First-principles data

Q: What does DFT (r2SCAN) give for a Ga atom (neighbours O at 1.79, 1.83, 1.84 and 1.89 Å; nearest metal Ga at 2.96 Å) in a-In-Ga-O (cation ratio In:Ga = 1:2) (pristine structure from quench run 7) (remark: not checked against measurements; a learned potential made the glass)?
A: The initial-state gallium 1s core-electron binding energy minus its mean value in the film without defects is -0.35 eV.

Q: What does PBEsol (partly with r2SCAN force constants) + T-matrix and Boltzmann transport give for the point defect B(i) in Ga1 P1 (1×10²⁰ cm⁻³ of defects in the +1 charge state, neglecting phonon-carrier scattering) (remark: the same calculation in r2SCAN missed its lab check on dopants that give free carriers; the defect's scattering is probably a little low; from a small supercell, whose images affect the defect strongly)?
A: The phonon thermal conductivity at 300 K with mean free paths limited to 20 nm by boundary scattering is 5.85 W/(m K), the phonon thermal conductivity at 300 K with mean free paths limited to 100 nm by boundary scattering is 10.8 W/(m K) and the phonon thermal conductivity at 300 K with mean free paths limited to 1000 nm by boundary scattering is 15.9 W/(m K).

Task: estimate the binary-encounter-Bethe (BEB) theory on G0W0 levels//ωB97X-D3(BJ) result for gaseous SnH2Me (name: dihydrido(methyl)tin) (remark: not checked against measurements).
Answer: Maxwellian electron-impact ionization rate coefficient at T_e = 2 eV 5e-16 m³/s, Maxwellian electron-impact ionization rate coefficient at T_e = 3 eV 3.2e-15 m³/s, Maxwellian electron-impact ionization rate coefficient at T_e = 5 eV 1.7e-14 m³/s and Maxwellian electron-impact ionization rate coefficient at T_e = 10 eV 7.5e-14 m³/s

Task: estimate the harmonic transition-state theory on optB88-vdW//rev-vdW-DF2 result for the reaction SiH2Cl2* → SiH2Cl* + Cl* on Si-terminated C54-TiSi2(111) precovered with 3.9 (Cp) per nm² (cell cross-section 1.82 nm^2) (remark: the same calculation in rev-vdW-DF2 missed its lab check on clean surfaces' barriers; the layer has a lower arrangement that the search missed; the barrier may be too high, as the path starts above the reactants' lowest state; only an estimate, as no saddle converged; further bonds break past the saddle).
Answer: decadic logarithm of the forward rate coefficient in s⁻¹ at 200 °C -0.6, decadic logarithm of the forward rate coefficient in s⁻¹ at 300 °C 1.4, decadic logarithm of the forward rate coefficient in s⁻¹ at 400 °C 2.8 and log10(reaction probability per collision from the gas) at 300 °C, site blocking by the layer ignored -10.5

Q: What does harmonic transition-state theory on rev-vdW-DF2 give for the decomposition of chemisorbed or physisorbed AlH(CH3)2 to surface-bound Al(CH3)2 and H on Al/Ru-terminated RuAl(110) (remark: this method missed its lab check on barriers; it probably has a faster way to split)?
A: The decadic logarithm of the forward rate coefficient in s⁻¹ at 200 °C is 11.8, the decadic logarithm of the forward rate coefficient in s⁻¹ at 300 °C is 12.3, the decadic logarithm of the forward rate coefficient in s⁻¹ at 400 °C is 12.6, the lg(k_rev/s⁻¹) at 300 °C, site-normalised, unit coverages is 11.1 and the log10 of the reactive uptake coefficient per gas-surface collision at T = 300 °C is 0.0.

Q: What does r2SCAN+rVV10 give for a surface Si atom (bonded to 3 N; 0.1 Å below the adsorbate-free surface's top heavy atom) beside intact adsorbed O3 on bare β-Si3N4(10-10) (coverage 0.76 per nm²) (remark: a bond of the surface opens)?
A: The shortest Si–N bond is 1.64 angstrom and the Si-N bond length (max) is 1.68 angstrom.

Q: What does HSE06 on r2SCAN geometries give for wz-CdSe (P6_3mc) with Br substituting on 6.25% of the Se sites, 1.1×10²¹ cm⁻³ (ordered neutral dopants, r2SCAN+rVV10 lattice parameters of the pristine host, spin-orbit coupling neglected) (remark: this method missed its lab check)?
A: The cc component of the optical mass tensor for undoped host bands rigidly filled to the same electron density is 0.422 m_0 and the Drude effective mass transverse to the c axis of the dopant-free host with the same number of electrons in rigid bands is 0.454 m_0.

Q: What does RPBE//rev-vdW-DF2 give for the reaction SiH2SiH2* → 2 SiH2* on Si-terminated Mo3Si(110) precovered with 4.4 Cl per nm² (1.35 nm² cell) (remark: the barrier may be too high, as the path starts above the reactants' lowest state; no saddle was found on the path)?
A: The energy barrier of the proposed pathway from the adsorbed reactant is 0.59 eV, the proposed-path E_max relative to infinitely separated product adsorbates is 0.87 eV and the peak energy shift ΔE_peak vs. the clean surface (proposed path, gas-referenced energies) is -0.32 eV.